Computed values

Cu2SiTe3 (Cc)
functional: r²SCAN
heat of formation: -0.11 eV atom⁻¹

HfZr4N6 (C2/m)
functional: r²SCAN
heat of formation: -1.85 eV atom⁻¹